Calculations on borcarite Ca4Mg[B4O6(OH)6](CO3)2 with r²SCAN+rVV10 shifted to the HSE06 gap yield a refractive index at long wavelengths of 1.64, an electronic permittivity of 2.68, a refractive index at 589 nm of 1.65, a birefringence at long wavelengths of 0.068, a birefringence at 589 nm of 0.072 and a Abbe number of 75. Calculations on monoclinic TbHoCl3 in C2/m with r²SCAN+rVV10 shifted to the HSE06 gap yield a refractive index at long wavelengths of 2.69, an electronic permittivity of 7.21, a refractive index at 589 nm of 2.75, a birefringence at long wavelengths of 0.205, a birefringence at 589 nm of 1.939 and an onset of direct absorption at 1 per μm of 1.40 eV. Calculations on orthorhombic Rb3TaTe2S2 in Fmm2 with r²SCAN+rVV10 shifted to the HSE06 gap yield a refractive index at long wavelengths of 2.13, an electronic permittivity of 4.52, a refractive index at 589 nm of 2.31, a birefringence at long wavelengths of 0.133, a birefringence at 589 nm of 0.275 and an onset of direct absorption at 1 per μm of 2.54 eV. With r²SCAN shifted to the HSE06 gap, we obtain for tetragonal Fr3PtO4 in I4/mmm a refractive index at long wavelengths of 2.15, an electronic permittivity of 4.64, a refractive index at 589 nm of 2.63, a birefringence at long wavelengths of 0.472, a birefringence at 589 nm of 0.676 and an onset of direct absorption at 1 per μm of 2.07 eV. With r²SCAN shifted to the HSE06 gap, we obtain for podlesnoite (BaCa2(CO3)2F2) a refractive index at long wavelengths of 1.61, an electronic permittivity of 2.59, a refractive index at 589 nm of 1.62, a birefringence at long wavelengths of 0.125, a birefringence at 589 nm of 0.131 and a Abbe number of 72. As measured, it has a refractive index of 1.5 (podlesnoite, at 589 nm, least principal value). Calculations on tetragonal Hf3Pd4Bi4 in I-42m with r²SCAN shifted to the HSE06 gap yield a refractive index at long wavelengths of 4.54, an electronic permittivity of 20.7, a refractive index at 589 nm of 5.08, a birefringence at long wavelengths of 0.092, a birefringence at 589 nm of 0.149 and an onset of direct absorption at 1 per μm of 0.99 eV. Calculations on Fe2ScTiO6 in R3 with r²SCAN+U shifted to the HSE06 gap yield a refractive index at long wavelengths of 2.30, an electronic permittivity of 5.30, a refractive index at 589 nm of 2.48, a birefringence at long wavelengths of 0.040, a birefringence at 589 nm of 0.057 and an onset of direct absorption at 1 per μm of 2.55 eV. With r²SCAN+U+rVV10 shifted to the HSE06 gap, we obtain for monoclinic KTlMnBr4 in P21/m a refractive index at long wavelengths of 1.87, an electronic permittivity of 3.50, a refractive index at 589 nm of 1.92, a birefringence at long wavelengths of 0.051, a birefringence at 589 nm of 0.057 and a Abbe number of 24. With r²SCAN shifted to the HSE06 gap, we obtain for monoclinic RbIrF5 in C2/c a refractive index at long wavelengths of 1.63, an electronic permittivity of 2.65, a refractive index at 589 nm of 1.67, a birefringence at long wavelengths of 0.027, a birefringence at 589 nm of 0.054 and an onset of direct absorption at 1 per μm of 2.99 eV. With r²SCAN shifted to the HSE06 gap, we obtain for monoclinic Ba3La2UN6 in C2/m a refractive index at long wavelengths of 2.72, an electronic permittivity of 7.41, a refractive index at 589 nm of 2.98, a birefringence at long wavelengths of 0.029, a birefringence at 589 nm of 0.101 and an onset of direct absorption at 1 per μm of 1.57 eV. With r²SCAN+rVV10 shifted to the HSE06 gap, we obtain for CdInF3 in C2/m a refractive index at long wavelengths of 2.15, an electronic permittivity of 4.61, a refractive index at 589 nm of 2.49, a birefringence at long wavelengths of 0.554, a birefringence at 589 nm of 0.978 and an onset of direct absorption at 1 per μm of 2.28 eV. Calculations on monoclinic NaLi3Zr2S6 in C2/m with r²SCAN shifted to the HSE06 gap yield a refractive index at long wavelengths of 2.51, an electronic permittivity of 6.29, a refractive index at 589 nm of 2.75, a birefringence at long wavelengths of 0.188, a birefringence at 589 nm of 0.318 and an onset of direct absorption at 1 per μm of 2.40 eV.